Q: What does GGA-PBE give for Si2TaW [P-6m2, #187] (remark: without LO-TO splitting)?
A: The highest-frequency Γ mode without LO–TO splitting is 417 cm^-1.